Calculated properties

Calculations on the (010) surface plane of YCuO3 [Pbcm] (YO2 termination above Cu, from the bulk band edges) with HSE yield an ionization potential of 7.0 eV.

Calculations on the (100) surface plane of LaPtO3 [Pbcm] (LaO2 termination above O, from the bulk band edges) with HSE yield an ionization potential of 5.5 eV.

With HSE, we obtain for the (11-1) surface plane of KLYF (KLiYF5) [P21/c] (2 F termination above K, from the bulk band edges) an ionization potential of 9.0 eV.

With r2SCAN+rVV10, we obtain for the (100) surface plane of BaSn2O2(OH)2 [P21/m] (O termination above H, from the bulk band edges) an ionization potential of 5.4 eV.

With r²SCAN, we obtain for the (0001) surface of SrGa2Sb2O7 [R32] (ending in half a plane of O over Sb, from the bulk band edges) an ionization potential of 6.7 eV.

With r2SCAN+U, we obtain for the (010) surface plane of bonshtedtite (sodium iron carbonophosphate) (half a layer of Na termination above O, from the bulk band edges) an ionization potential of 3.6 eV.

With HSE, we obtain for the (10-1) surface plane of YZr4O9 [P1] (4 O termination above Zr, from the bulk band edges) an ionization potential of 3.0 eV.

With HSE, we obtain for the (110) surface of Mn2GeO4 [Pnma] (ending in 2 O over GeO, from the bulk band edges) an ionization potential of 6.4 eV.